Crystal, Symmetry, Method, Remark, Result
orthorhombic MnO₆PdPt₂, Cmmm, r2SCAN, not the ground state, mean Pd–neighbor distance (4 nearest neighbors) 1.980 Å
K4PdPtS4, Cm, r2SCAN, -, mean Pd–neighbor distance (4 nearest neighbors) 2.383 Å; mean Pt–neighbor distance (4 nearest neighbors) 2.374 Å
orthorhombic PdPt₃S₄, Fmmm, r2SCAN, -, mean Pd–neighbor distance (4 nearest neighbors) 2.333 Å
orthorhombic Fr₂H₄PdPt, Amm2, r2SCAN, doubtful, mean Pd–neighbor distance (4 nearest neighbors) 1.960 Å